r2SCAN with a full core hole run on In-Ga-O in the amorphous phase (In:Ga at. ratio 2:1), O atom (of a hydroxyl; neighbours In at 2.13 Å (which has 5 O), In at 2.14 Å (6 O); H at 0.977 Å; 0.98 Å from the defect) at interstitial H (charge +1; as a hydroxyl; nearest metals In at 2.6 Å, In at 2.8 Å, In at 2.8 Å, Ga at 3.3 Å and In at 3.6 Å), spectral broadening 1 eV, measured ZnO peak used as the energy calibration standard (remark: not checked against measurements; a learned potential made the glass) finished: O K-edge absorption cross section at the 1st of 5 peaks = 0.70 Mb, O K-edge XANES peak height (absolute cross section, 2nd of 5 peaks) = 1.11 Mb, peak absorption cross section σ_peak at the oxygen K edge (3rd peak out of 5) = 0.93 Mb, maximum cross-section of the 4th of 5 peaks in the O K-edge absorption spectrum = 0.84 Mb, maximum cross-section of the 5th of 5 peaks in the O K-edge absorption spectrum = 0.50 Mb
LAK with a full core hole on r2SCAN geometries run on InGaZnO4 (amorphous, low density, 4.75 g/cm³), O atom (neighbours Ga at 1.87 Å (which has 4 O), In at 2.07 Å (5 O), In at 2.24 Å (6 O); 1.81 Å from the defect) at an O vacancy (charge +2; the missing O was bonded to 2 In and 1 Ga; nearest metals Ga at 2.1 Å, In at 2.3 Å, In at 3.2 Å, In at 3.2 Å and Zn at 4.0 Å), spectral broadening 1 eV, measured ZnO peak used as the energy calibration standard (remark: not checked against measurements; a learned potential made the glass; includes a lasting rearrangement of the glass) finished: O K-edge absorption cross section at the 1st of 4 peaks = 1.06 Mb, O K-edge XANES peak height (absolute cross section, 2nd of 4 peaks) = 0.88 Mb, peak absorption cross section σ_peak at the oxygen K edge (3rd peak out of 4) = 0.56 Mb, maximum cross-section of the 4th of 4 peaks in the O K-edge absorption spectrum = 0.50 Mb
r2SCAN with half a core hole run on amorphous multicomponent oxide with In, Ga and Zn cations in a mole ratio of 1:3:2, O atom (neighbours Zn at 1.93 Å (which has 5 O), Ga at 1.94 Å (3 O), Zn at 2.10 Å (4 O), Zn at 2.10 Å (4 O); 3.27 Å from the defect) at an O vacancy (charge 0; the missing O was bonded to 2 Ga and 2 Zn; nearest metals Zn at 1.5 Å, Ga at 1.5 Å, Zn at 2.3 Å, Ga at 2.3 Å and Ga at 3.5 Å), spectral broadening 1 eV, measured ZnO peak used as the energy calibration standard (remark: not checked against measurements; a learned potential made the glass) finished: O K-edge absorption cross section at the 1st of 2 peaks = 1.18 Mb, O K-edge XANES peak height (absolute cross section, 2nd of 2 peaks) = 0.61 Mb
r2SCAN with a full core hole run on amorphous multicomponent oxide with In, Ga and Zn cations in a mole ratio of 2:1:3, O atom (neighbours Zn at 1.99 Å (which has 4 O), In at 2.15 Å (6 O), In at 2.19 Å (5 O), Zn at 2.23 Å (5 O)), defect-free quenched configuration #5, spectral broadening 1 eV, measured ZnO peak used as the energy calibration standard (remark: not checked against measurements; a learned potential made the glass) finished: O K-edge absorption cross section at the 1st of 3 peaks = 0.83 Mb, O K-edge XANES peak height (absolute cross section, 2nd of 3 peaks) = 1.04 Mb, peak absorption cross section σ_peak at the oxygen K edge (3rd peak out of 3) = 0.30 Mb
LAK with a full core hole on r2SCAN geometries run on Ga-Zn-O in the amorphous phase (Ga:Zn at. ratio 1:2), O atom (neighbours Ga at 1.86 Å (which has 4 O), Zn at 2.02 Å (3 O), Zn at 2.03 Å (5 O), Zn at 2.15 Å (4 O); 2.67 Å from the defect) at an O vacancy (charge 0; the missing O was bonded to 1 Ga and 3 Zn; nearest metals Zn at 1.5 Å, Ga at 1.7 Å, Zn at 2.2 Å, Zn at 2.2 Å and Zn at 3.3 Å), spectral broadening 1 eV, measured ZnO peak used as the energy calibration standard (remark: not checked against measurements; a learned potential made the glass) finished: O K-edge absorption cross section at the 1st of 2 peaks = 1.02 Mb, O K-edge XANES peak height (absolute cross section, 2nd of 2 peaks) = 0.81 Mb
r2SCAN with a full core hole run on Ga-Zn-O in the amorphous phase (Ga:Zn at. ratio 5:1), O atom (neighbours Ga at 1.85 Å (which has 5 O), Ga at 1.87 Å (4 O), Ga at 2.06 Å (5 O)), defect-free quenched configuration #4, spectral broadening 1 eV, measured ZnO peak used as the energy calibration standard (remark: not checked against measurements; a learned potential made the glass) finished: O K-edge absorption cross section at the 1st of 3 peaks = 1.16 Mb, O K-edge XANES peak height (absolute cross section, 2nd of 3 peaks) = 0.83 Mb, peak absorption cross section σ_peak at the oxygen K edge (3rd peak out of 3) = 0.52 Mb
LAK with a full core hole on r2SCAN geometries run on In-Ga-O in the amorphous phase (In:Ga at. ratio 1:5), O atom (neighbours Ga at 1.88 Å (which has 5 O), Ga at 1.96 Å (5 O), In at 2.19 Å (6 O), In at 2.33 Å (6 O)), defect-free quenched configuration #4, spectral broadening 1 eV, measured ZnO peak used as the energy calibration standard (remark: not checked against measurements; a learned potential made the glass) finished: O K-edge absorption cross section at the 1st of 3 peaks = 1.56 Mb, O K-edge XANES peak height (absolute cross section, 2nd of 3 peaks) = 0.66 Mb, peak absorption cross section σ_peak at the oxygen K edge (3rd peak out of 3) = 0.68 Mb
r2SCAN with a full core hole run on amorphous Ga-Zn oxide (Ga:Zn = 1:5), O atom (of a hydroxyl; neighbours Ga at 1.90 Å (which has 4 O), Zn at 2.19 Å (4 O), Zn at 2.41 Å (4 O); H at 0.991 Å; 0.99 Å from the defect) at interstitial H (charge +1; as a hydroxyl; nearest metals Zn at 2.4 Å, Ga at 2.5 Å, Zn at 2.6 Å, Zn at 2.6 Å and Zn at 2.8 Å), 1 eV broadening, energy scale calibrated to ZnO's measured peak (remark: not checked against measurements; a learned potential made the glass; includes a lasting rearrangement of the glass) finished: O K-edge absorption cross section at the 1st of 3 peaks = 1.02 Mb, O K-edge XANES peak height (absolute cross section, 2nd of 3 peaks) = 1.15 Mb, peak absorption cross section σ_peak at the oxygen K edge (3rd peak out of 3) = 0.40 Mb
r2SCAN with a full core hole run on In-Zn-O in the amorphous phase (In:Zn at. ratio 1:1), O atom (of a hydroxyl; neighbours In at 2.19 Å (which has 5 O), In at 2.27 Å (6 O), In at 2.29 Å (6 O); H at 0.987 Å; 0.99 Å from the defect) at interstitial H (charge +1; as a hydroxyl; nearest metals In at 2.6 Å, In at 2.7 Å, In at 2.8 Å, Zn at 3.0 Å and In at 3.1 Å), spectral broadening 1 eV, measured ZnO peak used as the energy calibration standard (remark: not checked against measurements; a learned potential made the glass) finished: O K-edge absorption cross section at the 1st of 3 peaks = 0.67 Mb, O K-edge XANES peak height (absolute cross section, 2nd of 3 peaks) = 1.05 Mb, peak absorption cross section σ_peak at the oxygen K edge (3rd peak out of 3) = 1.24 Mb
r2SCAN with a full core hole run on amorphous multicomponent oxide with In, Ga and Zn cations in a mole ratio of 5:1:3, O atom (neighbours Zn at 1.92 Å (which has 4 O), In at 2.06 Å (5 O), In at 2.18 Å (5 O), In at 2.59 Å (4 O); 3.6 Å from the defect) at an O vacancy (charge 0; the missing O was bonded to 2 In, 1 Ga and 1 Zn; nearest metals In at 1.7 Å, In at 1.9 Å, Zn at 2.6 Å, Ga at 3.2 Å and Ga at 3.3 Å), spectral broadening 1 eV, measured ZnO peak used as the energy calibration standard (remark: not checked against measurements; a learned potential made the glass) finished: O K-edge absorption cross section at the 1st of 4 peaks = 0.84 Mb, O K-edge XANES peak height (absolute cross section, 2nd of 4 peaks) = 0.65 Mb, peak absorption cross section σ_peak at the oxygen K edge (3rd peak out of 4) = 0.69 Mb, maximum cross-section of the 4th of 4 peaks in the O K-edge absorption spectrum = 0.37 Mb
r2SCAN with a full core hole run on amorphous multicomponent oxide with In, Ga and Zn cations in a mole ratio of 3:2:1, O atom (neighbours In at 2.06 Å (which has 5 O), In at 2.07 Å (5 O), In at 2.15 Å (6 O)), defect-free quenched configuration #8, spectral broadening 1 eV, measured ZnO peak used as the energy calibration standard (remark: not checked against measurements; a learned potential made the glass) finished: O K-edge absorption cross section at the 1st of 4 peaks = 0.84 Mb, O K-edge XANES peak height (absolute cross section, 2nd of 4 peaks) = 0.79 Mb, peak absorption cross section σ_peak at the oxygen K edge (3rd peak out of 4) = 0.64 Mb, maximum cross-section of the 4th of 4 peaks in the O K-edge absorption spectrum = 0.36 Mb
r2SCAN with half a core hole run on In-Zn-O in the amorphous phase (In:Zn at. ratio 2:1), O atom (neighbours Zn at 1.97 Å (which has 4 O), In at 2.05 Å (6 O), In at 2.15 Å (5 O), Zn at 2.30 Å (5 O)), defect-free quenched configuration #1, spectral broadening 1 eV, measured ZnO peak used as the energy calibration standard (remark: not checked against measurements; a learned potential made the glass) finished: O K-edge absorption cross section at the 1st of 3 peaks = 0.97 Mb, O K-edge XANES peak height (absolute cross section, 2nd of 3 peaks) = 0.87 Mb, peak absorption cross section σ_peak at the oxygen K edge (3rd peak out of 3) = 1.09 Mb